When rocksalt PbS (001) (14.6-Å-thick slab) is calculated with HSE06@PBE, the calculated band-gap energy is 1.02 eV. Experimentally, bulk PbS (galena, Fm-3m) has a band gap of 0.4 eV. We ran DFT-PBEsol on CoCuSn2 (space group P-3m1) and found that its N(E) within ~0.2 eV of E_F is 0.623 states/eV per atom, its mean carrier speed at the Fermi energy is 5.539 10⁵ m/s, its Hill shear modulus is 47.52 GPa, its Young's modulus (Voigt–Reuss–Hill average) is 125.4 GPa, its C11 is 162.3 GPa and its C12 is 98.78 GPa.